Computed values

reaction Ni(CH2CHCH2)(Cp)* → Ni(CH2CCH2)(Cp)* + H* on Si-terminated NiSi2(111) precovered with 5.2 CH2CHCH2 per nm², periodic surface cell of 1.15 square nanometres
functional: r2SCAN+rVV10//rev-vdW-DF2
remark: the same calculation in rev-vdW-DF2 missed its lab check on clean surfaces' barriers; the surface itself rearranges; the layer rearranges into a lower form than its reference; the layer has a lower arrangement that the search missed; counts from the reactant's rearranged layer; the top may be too high, as its layer is in a higher form than the reactant's; the search may have missed a lower arrangement of the layer
barrier height from the adsorbed reactant to the transition state: 2.47 eV

surface dissociation step CO(ad) → C(ad) + O(ad) on RuAl(110), Al/Ru termination
functional: rev-vdW-DF2
remark: this method missed its lab check
barrier height from the adsorbed reactant to the transition state: 1.72 eV
apparent activation energy relative to the gas-phase reactant: -0.53 eV

the reaction AlH2(acac)* → AlH2* + acac* on Ir(111), acac: acetylacetonate
functional: r2SCAN+rVV10//rev-vdW-DF2
remark: the same calculation in rev-vdW-DF2 missed its lab check; a bond is so stretched that an adsorbate may be little more than its pieces; the barrier may be far too high, as the path may not begin at the reactant's lowest pose
barrier height from the adsorbed reactant to the transition state: 2.39 eV

reaction HfCp(NH)Cl2* → HfCp(NH)Cl* + Cl* on Hf/N-terminated HfN(100)
functional: r2SCAN+rVV10//rev-vdW-DF2
remark: the same calculation in rev-vdW-DF2 missed its lab check
barrier height from the adsorbed reactant to the transition state: 0.09 eV

Al(CH3)2Cl* dissociating to Al(CH3)2* + Cl* on Al/Ni-terminated NiAl(110) at 2.4 acac/nm², 1.64 nm² cell, acac: acetylacetonate
functional: RPBE//rev-vdW-DF2
remark: the saddle has no imaginary mode on a rigid slab; the reactant is unbound in this method, so this means little
barrier height from the adsorbed reactant to the transition state: 0.03 eV

the reaction CHCHCHCHCHC* → CHCCHCHCHC* + H* on Pt(111)
functional: rev-vdW-DF2
remark: this method missed its lab check
barrier height from the adsorbed reactant to the transition state: 0.91 eV

CH3CH2OH(a) → CH3CHOH(a) + H(a) on Rh(111) precovered with 1.3 hexafluoroacetylacetonato ligands/nm², 1.57 nm² cell, hfac: hexafluoroacetylacetonate
functional: RPBE//rev-vdW-DF2
barrier height from the adsorbed reactant to the transition state: 0.82 eV
Ea,rev (from separately adsorbed products): 0.62 eV

CH3C(CH)OH(ads) → CH3C(CH)O(ads) + H(ads) on CoSi2(110) with mixed Co/Si termination
functional: r2SCAN+rVV10//rev-vdW-DF2
remark: the same calculation in rev-vdW-DF2 missed its lab check
barrier height from the adsorbed reactant to the transition state: 0.49 eV

HCHO* → HCO* + H* on EtCp-precovered Ru(0001) (1.9 EtCp/nm²), periodic surface cell of 1.59 square nanometres
functional: rev-vdW-DF2
remark: this method missed its lab check on clean surfaces' barriers
barrier height from the adsorbed reactant to the transition state: 0.11 eV

surface reaction CH3CHCH_ads → CH3CCH_ads + H_ads on NiSi(010) terminated by both Ni and Si atoms (axis convention b < a < c)
functional: r2SCAN+rVV10//rev-vdW-DF2
remark: the same calculation in rev-vdW-DF2 missed its lab check
barrier height from the adsorbed reactant to the transition state: 0.72 eV

the reaction Al(N(CH3)2)3* → Al(N(CH3)2)2* + N(CH3)2* on Al-terminated θ-CuAl2(001) precovered with 21.9 Cu per nm², 1.83 nm² cell
functional: r2SCAN+rVV10//rev-vdW-DF2
remark: the same calculation in rev-vdW-DF2 missed its lab check on clean surfaces' barriers; the surface itself rearranges; the layer has a lower arrangement that the search missed; the layer rearranges into a lower form than its reference; the layer is metastable
barrier height from the adsorbed reactant to the transition state: 0.69 eV

surface reaction CoO(Me-amd)(ads) → CoO(ads) + Me-amd(ads) on Co(0001), Me-amd: N,N'-dimethylacetamidinate
functional: optB88-vdW//rev-vdW-DF2
remark: the same calculation in rev-vdW-DF2 missed its lab check; the saddle has no imaginary mode on a rigid slab
barrier height from the adsorbed reactant to the transition state: 0.80 eV

reaction TiCp2* → Ti(cyclo[CCHCHCHCH])(Cp)* + H* on Si/Ti-terminated Ti5Si3(0001)
functional: optB88-vdW//rev-vdW-DF2
remark: the same calculation in rev-vdW-DF2 missed its lab check; the program warned about an electronic state
barrier height from the adsorbed reactant to the transition state: 0.78 eV

Cl–H bond scission in adsorbed HCl on Mo(110) with a Cl precoverage of 8.0 × 10^14 cm⁻², periodic surface cell of 1.12 square nanometres
functional: optB88-vdW//rev-vdW-DF2
remark: the same calculation in rev-vdW-DF2 missed its lab check on clean surfaces' barriers; an adsorbed state may be short-lived; the layer rearranges into a higher form than its reference, and a lower one may exist; the saddle is mainly another motion than the bond's breaking
barrier height from the adsorbed reactant to the transition state: 0.40 eV

the reaction Al(CH3)3I* → Al(CH3)3* + I* on Al/Cu-terminated η2-CuAl(001) (axes b < c < a)
functional: r2SCAN+rVV10//rev-vdW-DF2
remark: the same calculation in rev-vdW-DF2 missed its lab check; only an estimate, as no saddle converged
barrier height from the adsorbed reactant to the transition state: 0.48 eV

the reaction Si3H8* → SiH3SiHSiH3* + H* on Si-terminated C54-TiSi2(111) precovered with 3.7 N(CH3)2 per nm², 1.36 nm² cell
functional: RPBE//rev-vdW-DF2
remark: an adsorbed state may be short-lived; it may split as it lands; the layer rearranges into a higher form than its reference, and a lower one may exist; the reactant is unbound in this method, so this means little
barrier height from the adsorbed reactant to the transition state: 1.55 eV